First-principles data

| formula | symmetry | case | method | remark | result |
|---|---|---|---|---|---|
| monoclinic Ru1 Zr5 | C2/m, no. 12 | (100) facet, 10.2 Å film | HSE06 | - | DOS within ~0.2 eV of E_F 1.017 states/eV per atom |
| Mn | Cmcm | - | PBEsol | - | DOS within ~0.2 eV of E_F 1.229 states/eV per atom |
| tetragonal Al3 Cu1 Ru2 | P4/nmm, no. 129 | (100) facet, 8.5 Å film | HSE06 | - | DOS within ~0.2 eV of E_F 0.295 states/eV per atom |
| tetragonal Ba1 Rh2 Zn2 | I4/mmm, no. 139 | (100) facet, 6.7 Å film | HSE06 | - | DOS within ~0.2 eV of E_F 0.343 states/eV per atom |
| hexagonal Ni1 Si1 Zr1 | P6₃mc, no. 186 | - | r2SCAN | - | DOS within ~0.2 eV of E_F 0.240 states/eV per atom |
| tetragonal In8 Sr1 | I4/mmm, no. 139 | - | r2SCAN | - | DOS within ~0.2 eV of E_F 0.420 states/eV per atom |
| In3Ga4Ge2 | P-62m | (10-10) surface, 18.8 Å film | optB88-vdW | - | DOS within ~0.2 eV of E_F 0.409 states/eV per atom |
| tetragonal Ge1 La4 Mg3 | P4/mmm, no. 123 | (110) facet, 8.3 Å film | HSE12s | - | DOS within ~0.2 eV of E_F 0.830 states/eV per atom |
| trigonal Ag3 Co2 Cu1 | P3m1, no. 156 | (112̄0) facet, 5.4 Å film | r2SCAN | - | DOS within ~0.2 eV of E_F 0.431 states/eV per atom; degree of spin polarisation around E_F -31.86 %; largest atomic spin magnetic moment 2.088 Bohr magnetons |
| cubic Co1 Hf1 In1 Ni1 | F4̄3m, no. 216 | (110) facet, 6.6 Å film | HSEsol | - | DOS within ~0.2 eV of E_F 0.270 states/eV per atom; degree of spin polarisation around E_F 9.43 %; largest atomic spin magnetic moment 1.693 Bohr magnetons |
| tetragonal Au4 Cu5 Ni1 | P4/mmm, no. 123 | (110) facet, 8.2 Å film | r2SCAN | doubtful | DOS within ~0.2 eV of E_F 0.392 states/eV per atom |
| tetragonal Au4 In1 Sr1 Zn1 | I4̄m2, no. 119 | - | r2SCAN | - | DOS within ~0.2 eV of E_F 0.358 states/eV per atom |
| Rh2Pt3 | I4/mmm | (001) surface, 9.7 Å film | PBEsol | - | DOS within ~0.2 eV of E_F 1.839 states/eV per atom |
| hexagonal Al6 Ru1 Si2 | P6̄2m, no. 189 | (101̄0) facet, 11.7 Å film | WC | - | DOS within ~0.2 eV of E_F 0.224 states/eV per atom |
| TaMo3 | Fm-3m | (110) surface, 13.4 Å film | SCAN+rVV10 | doubtful | DOS within ~0.2 eV of E_F 0.629 states/eV per atom |
| CaCu2In | Pmma | (001) surface, 14.3 Å film | HSE06 | - | DOS within ~0.2 eV of E_F 0.398 states/eV per atom |
| Zr3Fe2Rh | P4/mmm | - | r2SCAN | - | DOS within ~0.2 eV of E_F 0.588 states/eV per atom; degree of spin polarisation around E_F 5.47 %; largest atomic spin magnetic moment 1.657 Bohr magnetons |
| tetragonal La2 Ni4 P3 | I4̄m2, no. 119 | - | r2SCAN | - | DOS within ~0.2 eV of E_F 0.270 states/eV per atom |
| UAl3 | Pm-3m | (111) surface, 12.2 Å film | MS-PBEl | not the ground state; doubtful | DOS within ~0.2 eV of E_F 1.651 states/eV per atom; degree of spin polarisation around E_F 53.26 % |
| Sr2PbGe2 | Cmmm | - | rev-vdW-DF2 | - | DOS within ~0.2 eV of E_F 0.398 states/eV per atom |
| tetragonal Nb1 Pd1 Ti2 | P4/mmm, no. 123 | (110) facet, 6.7 Å film | PBEsol | - | DOS within ~0.2 eV of E_F 1.578 states/eV per atom |
| tetragonal Ir3 Pt1 | I4/mmm, no. 139 | (100) facet, 7.7 Å film | r2SCAN+SOC | - | DOS within ~0.2 eV of E_F 1.312 states/eV per atom |
| Mo2 Nb2 Zr1 | - | (001) slab, about 9 Å thick (on the ordered crystal's own axes), with W for the outermost Mo | r2SCAN | - | DOS within ~0.2 eV of E_F 1.093 states/eV per atom |
| monoclinic Al8 Co1 Cu2 | C2/m, no. 12 | (001) facet, 5.0 Å film | HSEsol | - | DOS within ~0.2 eV of E_F 0.308 states/eV per atom |